Calculated properties

According to DFT (PBE), Co3Fe (P-3m1) (on the lattice of Co3Al) has a resistivity times mean free path, ρλ (mean over directions) of 7.470 10⁻¹⁶ Ω m², a resistivity times mean free path, ρλ (in the basal plane) of 6.881 10⁻¹⁶ Ω m² and a resistivity times mean free path, ρλ (along c) of 9.013 10⁻¹⁶ Ω m².

At the PBE+D3(BJ) level, VSe2 (P-3m1) (remark: not the ground state) shows a resistivity times mean free path, ρλ (mean over directions) of 15.82 10⁻¹⁶ Ω m², a resistivity times mean free path, ρλ (in the basal plane) of 12.24 10⁻¹⁶ Ω m² and a resistivity times mean free path, ρλ (along c) of 38.04 10⁻¹⁶ Ω m².